Crystal & Space group & System & Functional & Average C–Ga bond length (2 bonds of the defect C, 64-site supercell, single k-point) [Å] & Total magnetic moment (spin contribution) [μ_B] \\
\hline
CuAu-I ordered As2GaIn & P-4m2, no. 115 & C-on-As substitution, In and Ga in alternate (001) planes (the real alloy is mostly random), charge -1, C2v symmetry & DFT-r2SCAN & 2.048 & 0 \\